Computed values

ScAu₂ [I4/mmm], (100) surface, 3.5 Å thick / GGA-PBEsol / density of states within about 0.2 eV of the Fermi level: 0.808 states/eV per atom
rock-salt YSe [Fm-3m], neutral Y vacancy, 32-atom cell / GGA-PBEsol / density of states within about 0.4 eV of the Fermi level: 0.441 states/eV per atom
InGaS₂ [P3m1], sheet, 4 ML / PBE+D3(BJ) (remark: doubtful) / ionization potential: 6.25 eV
BN [Fmm2] / TPSS / calculated band gap: 3.52 eV [lab value: BN (hexagonal, P63/mmc): band gap = 6.0 eV (direct)]
KCrO₂ [C2/m] / PBE+U / largest spin moment on one atom: 2.986 μB
CaCu5-type LaNi₅, neutral nickel vacancy (6-fold site), 36-atom simulation cell, La-rich chemical potentials / r²SCAN (remark: doubtful) / defect formation energy: 0.51 eV
BiSc₃Se₂Te₃S, sheet / PBE+SOC (remark: doubtful: it includes the strain energy of another functional's geometry) / energy of formation: -1.15 eV per atom
ThSiO₄ [I4₁/amd] / r2SCAN+D3(BJ) / mean electronic relative permittivity: 3.509 / long-wavelength refractive index (mean over directions): 1.873 / birefringence (extraordinary less ordinary index): 0.056 [lab value: refractive index = 1.8 (thorite, at 589 nm, anisotropic crystal)]